Simulation summary

clean β-Si3N4(10-10) slab, surface N atom (bonded to 2 Si, and to Al of the adsorbate; level with the adsorbate-free surface's top heavy atom; one of 2 alike) beside reacted AlMe3 (split into CH3Al (on N) and 2 × CH3 (on Si)), surface coverage 0.76 nm⁻² by PBEsol ΔSCF on r2SCAN+rVV10 geometries (remark: its lab check passed, but had no case like this; other products may be lower) → N 1s core-level binding energy (CLBE, from the surface's pre-adsorption vacuum level, aligned to one measured peak) 402.72 eV, N 1s CLS relative to the substrate component -0.94 eV
amorphous Ga-Zn oxide (Ga:Zn = 5:1), Ga atom (neighbours O at 1.89, 1.90, 1.97 and 2.01 Å; H at 1.62 Å; nearest metal Ga at 2.97 Å; 1.62 Å from the defect) at an O vacancy holding two H (charge 0; as two H on metals; the missing O was bonded to 3 Ga; nearest metals Ga at 1.7 Å, Ga at 1.9 Å, Ga at 2.0 Å, Ga at 3.2 Å and Zn at 3.2 Å) by HSE06 ΔSCF on r2SCAN geometries (remark: not checked against measurements; a learned potential made the glass; includes a lasting rearrangement of the glass) → Ga 2p BE shift vs. mean Ga BE of the defect-free film -0.34 eV
rearranged form of amorphous SiO2 with F, one impact of a neutral 25 eV Ar atom, incident along the normal, aimed at a point 0.1 Å from the highest Si atom, on a line that passes 0.89 Å from F 0.8 Å above the top and 0.10 Å from Si 0.4 Å below the top, slab at 0 K, depths below the host's highest atom, negative above it by r2SCAN molecular dynamics (remark: one trajectory, not a mean; a learned potential made the glass) → instantaneous slab kinetic energy (t = 42.8 fs) 11.90 eV, instantaneous slab kinetic energy (t = 62.5 fs) 10.17 eV, instantaneous slab kinetic energy (t = 80.1 fs) 10.01 eV, instantaneous slab kinetic energy (t = 97.7 fs) 9.64 eV, instantaneous slab kinetic energy (t = 140.2 fs) 6.65 eV, instantaneous slab kinetic energy (t = 181.2 fs) 8.01 eV
freestanding ZrO2 membrane with (101) faces and 8 cation layers, derived from the polar oIII polymorph (Pca2_1), polar axis [001], clean surfaces, cell relaxed in plane, unrelaxed areas, surfaces named by the polarization before relaxation by r2SCAN+rVV10 (remark: not checked against measurements; the film left that phase as it relaxed, and what it became depends on the search) → interplanar spacing of cation planes 7 and 8, indexed from the surface the polarization points toward 1.312 Å
(CH3)3CNH2 adsorbed on Ru(0001) precovered with 1.9 chd per nm², 1.59 nm² cell, chd: 1,3-cyclohexadiene by rev-vdW-DF2 → minimum adsorbate–surface N–Ru distance 2.25 Å, longest intra-adsorbate C-C bond length 1.54 Å, C-N bond length of the adsorbed species 1.50 Å
hydroxylated (010) surface of β-Ga2O3 with terminal and bridging OH densities of 5.8 and 5.8 nm⁻², respectively, reaction O-Ga(NMe2)2* + H2O → O-Ga(NMe2)(OH)* + HNMe2 (co-reactant's ligand exchange; following O-H* + Ga(NMe2)3 → O-Ga(NMe2)2* + HNMe2; the grafted Ga is bonded to one O and one OH of the surface), A = 1.37 nm² per surface cell by r2SCAN+rVV10 (remark: the saddle covers only a later part of the step) → q_B(reacting Ga, TS) 1.81 e, q_B(reacting N, TS) -1.18 e
CuAl2 (I4/mcm), randomly placed Nb atoms on Al sites, 11.9 per 100 lattice sites, or 18% of the Al sites by DFT (PBEsol) → root mean square deviation (RMSD) of atomic positions from the lattice sites 0.23 Å, maximum principal strain of any cell against the equal-volume ideal crystal, uncertainty up to 2 percentage points 2.2 %
O vacancy with added Cl near the interface of nitrided SiO2 on the polar faces of 4H-SiC, 0.9 Å into the amorphous SiO2 from interface 1, the Si face, (0001), of 4H-SiC against nitrided SiO2 by DFT (r2SCAN) (remark: one site in one model; shallow levels aren't counted) → lowest-formation-energy charge state with the Fermi level at the valence band edge of 4H-SiC 1 e, stable charge state for E_F at the 4H-SiC conduction band minimum 0.00 e
amorphous GaZnO_x (Ga/Zn = 1/1), Zn atom (bonded to 4 O; 3.02 Å from the defect) at an O vacancy (charge 0; the missing O was bonded to 1 Ga and 3 Zn; nearest metals Zn at 1.6 Å, Ga at 1.6 Å, Zn at 1.8 Å, Ga at 3.0 Å and Zn at 3.0 Å) by DFT (r2SCAN) (remark: not checked against measurements; a learned potential made the glass; with the core hole its sign may differ) → Zn 1s binding energy shift in the initial-state approximation, relative to the Zn mean in the pristine film 0.24 eV, initial-state contribution to the Zn 1s binding energy shift, referenced to the same atom with no defect present -0.01 eV
gaseous In(iPr)2, name: diisopropylindium by G0W0@ωB97X-D3(BJ)//ωB97X-D3(BJ) (remark: not checked against measurements) → IE of occupied level 1, numbered from the top with degenerate levels merged 6.6 eV, IE of occupied level 2, numbered from the top with degenerate levels merged 7.8 eV, IE of occupied level 3, numbered from the top with degenerate levels merged 8.4 eV, IE of occupied level 4, numbered from the top with degenerate levels merged 10.8 eV, IE of occupied level 5, numbered from the top with degenerate levels merged 11.5 eV, IE of occupied level 6, numbered from the top with degenerate levels merged 11.9 eV
Sc in place of one Si atom 2.6 Å below the Si-terminated MnP-type RhSi(011) surface, axes b < a < c by BEEF-vdW on rescaled rev-vdW-DF2 geometries (remark: the same calculation in rev-vdW-DF2 missed its lab check on pure metals) → substitution energy E_sub (Sc on the Si site, elemental solid reference states) 0.08 eV, segregation energy relative to the equivalent site 4.2 Å below the surface (negative if this site is favored) -0.85 eV
polar orthorhombic (Pca21) Hf0.5Zr0.5O2 with Na on 6.25% of the cation sites and compensating vacancies on 4.69% of the O sites, zero stress, one Hf15Zr15Na2O61 special quasirandom structure (SQS) by HSE06 on r2SCAN+rVV10 geometries (remark: not checked against measurements) → calculated VBM–CBM gap (counting any defect levels) 5.29 eV
amorphous InZnO_x (In/Zn = 5/1), O atom (bonded to 4 In; 3.38 Å from the defect) (the higher in coupling of 2 such) at interstitial H (charge +1; as a hydroxyl; nearest metals Zn at 2.4 Å, In at 2.6 Å, In at 2.7 Å, In at 3.0 Å and In at 3.1 Å) by LAK on r2SCAN geometries (remark: such values missed their lab check; a learned potential made the glass; the sign means little, as η is near 1) → ¹⁷O quadrupole coupling constant (C_Q) 1.65 MHz
EtSH adsorbed on bare diamond(100), with symmetric dimers (2×1), coverage 0.99 per nm², reacted: split into C2H5S (on C) and H (on C), 1 S-H bond opened by r2SCAN+rVV10 (remark: this method missed its lab check; other products may be lower) → reactive adsorption energy relative to the gas-phase molecule (negative = exothermic) -3.78 eV
amorphous InZnO_x (In/Zn = 1/1), In atom (neighbours O at 2.08, 2.08, 2.09 and 2.15 Å; nearest metal Zn at 3.27 Å; 1.75 Å from the defect) at an O vacancy (charge +2; the missing O was bonded to 4 In; nearest metals In at 1.7 Å, In at 2.5 Å, In at 2.7 Å, In at 2.7 Å and Zn at 3.5 Å) by DFT (r2SCAN) (remark: such values missed their lab check, which had only other elements; a learned potential made the glass; the structure isn't a minimum in HSE06) → ¹¹⁵In C_Q 204 MHz, asymmetry parameter η of the electric field gradient tensor 0.57
elementary step SiHCl3* → SiHCl2* + Cl* on RuSi(110) (CsCl structure, Ru/Si termination) precovered with 12.3 O nm⁻², in-plane cell area 0.97 nm² by rev-vdW-DF2 (remark: this method missed its lab check on clean surfaces' barriers; the layer has a lower arrangement that the search missed; the barrier may be too high, as the path starts above the reactants' lowest state; the surface itself rearranges; counts from the reactant's rearranged layer; the top may be too high, as its layer is in a higher form than the reactant's; the search may have missed a lower arrangement of the layer; may include a further rebuilding of the surface) → transition-state energy relative to the gas-phase reactant 2.60 eV
TiO2(101) (anatase, clean surface), C atom (bonded to O and Mo; one of 6 alike) of intact adsorbed Mo(CO)6, surface coverage 0.86 nm⁻² by PBEsol ΔSCF on r2SCAN+rVV10 geometries (remark: not checked against measurements) → C 1s binding energy shift referenced to the C bonded to O and Mo in gas-phase hexacarbonylmolybdenum -0.27 eV
hexagonal La2O3 (P-3m1, No. 164), Ge_{La}–H_{i} complex, charge +1, spin 1/2, about Cs symmetry, nucleus: O with 1 Ge at 1.88 Å and 3 La at 2.52 to 2.60 Å, 1.88 Å from the atom with the most spin by hybrid DFT (HSE06) (remark: this charge is never the stable one) → ¹⁷O A-tensor eigenvalue of smallest magnitude -70.2 MHz, oxygen-17 hyperfine interaction tensor eigenvalue with the middle absolute value -70.7 MHz, largest-magnitude principal value of the ¹⁷O hyperfine tensor -124 MHz, core contribution to the ¹⁷O Fermi contact term 14.0 MHz
aqueous conversion of [Cu(C2H6O2)(H2O)2]⁺ (T-shaped, singlet, ligand bound by 1 alcohol OH, protonated at alcohol O and coordinated alcohol O) to [Cu(C2H6O2)(H2O)3]⁺ (tetrahedral, singlet, ligand bound by 1 alcohol OH, protonated at alcohol O and coordinated alcohol O), balanced by liquid water; ligand, in any protonation state: ethylene glycol by ωB97M-V/SMD//B3LYP-D4 with 12 explicit outer waters and a learned potential's vibrations (remark: not checked against measurements; unsure by about 10 kJ/mol) → standard Gibbs free energy change at 25 °C 2.0 kJ/mol
gaseous InMe3(OH2), name: aquatrimethylindium by G0W0@ωB97X-D3(BJ)//ωB97X-D3(BJ) → IE of occupied level 1, numbered from the top with degenerate levels merged 8.9 eV
amorphous InGaO_x (In/Ga = 1/5), O atom (bonded to 2 In and 1 Ga; 1.52 Å from the defect) at interstitial H (charge +1; as a hydroxyl; nearest metals Ga at 2.3 Å, Ga at 2.5 Å, In at 2.8 Å, Ga at 2.8 Å and In at 3.3 Å) by HSE06 on r2SCAN geometries (remark: such values missed their lab check; a learned potential made the glass; includes a lasting rearrangement of the glass) → ¹⁷O quadrupole coupling constant (C_Q) -3.26 MHz
amorphous HfO2 between W(110) electrodes with 6.2 more O per nm², interstitial O (1.3 Å outside the electrode's outer plane; nearest its centre are O at 0.0 Å, W at 2.0 Å and W at 2.1 Å) in a stack by PBEsol on r2SCAN geometries (remark: atoms' shifts narrowly missed their lab check; one small model of the interface; the stack has a lower, rebuilt form; includes a wider rearrangement of the stack) → initial-state W 4f binding energy shift due to the defect, for a single atom 2.0 Å from the defect centre 0.27 eV, initial-state contribution to the defect-induced W 4f binding-energy shift ΔE_B of an individual atom 2.1 Å from the defect center (algebraically lower of 2 distinct shifts at that distance) 0.28 eV, initial-state W 4f core-electron binding energy shift (ΔCEBE) induced by the defect on one atom lying 2.1 Å from its centre, the higher in value of 2 classes at that radius 0.46 eV, initial-state O 1s binding energy shift due to the defect, for a single atom 2.6 Å from the defect centre 0.46 eV, initial-state O 1s binding energy shift due to the defect, for a single atom 2.7 Å from the defect centre 0.01 eV, initial-state O 1s binding energy shift due to the defect, for a single atom 2.8 Å from the defect centre 0.04 eV
reaction Ir(CH2CHCHCH2)(Cp)* → Ir(cyclo[CCHCHCHCH])(CH2CHCHCH2)* + H* on Ir(111) precovered with 7.4 O per nm², in-plane cell area 1.61 nm² by r2SCAN+rVV10//rev-vdW-DF2 (remark: the same calculation in rev-vdW-DF2 missed its lab check on clean surfaces' barriers; any barrier to entering the layer is left out) → transition-state energy relative to the gas-phase reactant -1.00 eV
third transition state in the aqueous cleavage of the Si-H bond of SiH(NH2)2-H (a cluster model of hydrogen-rich nitride or polysilazane) by F⁻, 3 further explicit waters, etchant at 1 mol/L, associative path; at this point: Si-H breaks by ωB97M-V/SMD//B3LYP-D4 → WBI(Si–H_leaving) 0.27, IAO charge on the central Si atom 1.50 e, IAO partial charge of the leaving hydrogen atom -0.54 e